DFT results

Compound; Case; Method; Remark; Energy of the effective phonon mode at charge 0, 1D configuration coordinate for the 0/-1 transition [meV]; Franck–Condon shift d_FC in charge state -1, from the geometry of charge state 0 [eV]; S (q = -1, from the q = 0 geometry); Energy of the effective phonon mode at charge -1, 1D configuration coordinate for the 0/-1 transition [meV]; Emission FWHM at 0 K for electron capture in charge state 0 [eV]
monoclinic zirconium oxide; Ni-for-Zr substitution, total spin moment of 2 μB in the 0 charge state and 1 μB in the -1 charge state; DD-r²SCAN; "the same atoms are lower as another defect; such values missed their lab check"; 35; 1.40; 32; 39; 0.57